First-principles data

Within HSE06, Mg<sub>5</sub>BeNiO<sub>8</sub> [Immm, No. 71] is found to have a mean distance from Be to its 6 nearest neighbours of 1.973 Å.